Computed values

Compound & Case & Method & Remark & Result \\
\hline
bare Ru(0001) & surface Ru atom (bonded to 9 Ru, and to Hf and Br of the adsorbate; level with the adsorbate-free surface's top heavy atom; one of 4 alike) beside intact adsorbed HfBr4, coverage 0.99 per nm² & RPBE ΔSCF on r2SCAN+rVV10 geometries & its lab check passed, but had no case like this & Ru 3d5/2 binding energy (referenced to the Fermi level, calibrated to one measured line) 279.68 eV; Ru 3d5/2 relative binding energy (substrate line set to zero) -0.31 eV \\
clean RuAl(110) slab & surface Ru atom (bonded to 6 Al and 4 Ru, and to 2 C of the adsorbate; 0.2 Å above the adsorbate-free surface's top heavy atom; one of 2 alike) beside reacted Cr(CO)6 (split into C5CrO5 (on Al and Ru) and CO (on Al and Ru)), surface concentration Γ = 1.00 nm⁻² & PBEsol ΔSCF on r2SCAN+rVV10 geometries & its lab check passed, but had no case like this; its calibration, in a metal, may not carry over; other products may be lower & Ru 3d5/2 binding energy (referenced to the Fermi level, calibrated to one measured line) 279.16 eV \\